With PBEsol+D3(BJ)-ATM, we obtain for LuNbO₄ (lutetium niobate) [F4̄3m] a bulk modulus of 72 GPa.